Y3Zn2Al3 [Cmcm] by r²SCAN -> density of electronic states g(E) within roughly 0.4 eV on either side of the Fermi level 0.627 states/eV per atom
Ga3In4As4Sb3 [Cm], neutral As_i, 42-atom simulation cell by PBEsol -> theoretical E_gap (HOMO-LUMO) 0.000 eV
Ga8P6AsSb [Amm2], neutral V_Ga (next to 1 As, 2 P and 1 Sb), 32-atom simulation cell by mTASK -> theoretical width of the largest electronic gap close to EF 0.943 eV, theoretical E_gap (HOMO-LUMO) 0.000 eV
GaAl2N2As [P1], neutral As vacancy (site 1 of 2), 24-atom cell by optB88-vdW -> density of electronic states g(E) within roughly 0.4 eV on either side of the Fermi level 0.125 states/eV per atom
IrCs2ClBr5 [I4mm], (100) surface plane, d_slab = 3.7 Å by BEEF-vdW -> net magnetic moment μ 0.1 μB/atom
Pt9FeZr2 [P4/mmm], neutral Fe_Pt (site 4 of 4), 24-atom supercell, elemental reference states by PET-OMat-S (machine-learned potential) (remark: not the ground state) -> defect formation enthalpy ΔHf 0.6 eV
BiAg2Ca4SbS8 [C2/m] by HSE06 -> mass density 4.413 g/cm³, mean distance to the closest neighbouring atom 2.799 Å, a 13.74 Å, cell length b 8.039 Å, cell length c 7.994 Å, ∠(a, c) of the conventional cell 124.8 deg
Ir2Cr2Ti3Hf [I4mm] by r²SCAN -> mass density 11.34 g/cm³, mean distance to the closest neighbouring atom 2.644 Å, a 4.349 Å, cell length c 12.55 Å, average distance from Hf to its 14 nearest neighbors 2.877 Å, average distance from Ti to its 14 nearest neighbors 2.854 Å
ZrCu2Te3 [C2/m] by PBEsol -> formation energy -0.5 eV per atom
TlF, (010) film, about 9 Å thick by rVV10 -> theoretical direct band gap 3.375 eV
Pd3Cu3Sn2 [Pmm2], neutral Pd vacancy (site 2 of 2), 32-atom cell by HSE12s -> density of electronic states g(E) within roughly 0.4 eV on either side of the Fermi level 0.277 states/eV per atom
LiNbO3-type ZnSnO3 [R3c], Ge substituting for O, 1 in 24 by AM05 -> theoretical width of the largest electronic gap close to EF 0.990 eV, theoretical E_gap (HOMO-LUMO) 0.271 eV [experimental value: undoped ZnSnO3 (R3c): band gap 3.4 eV]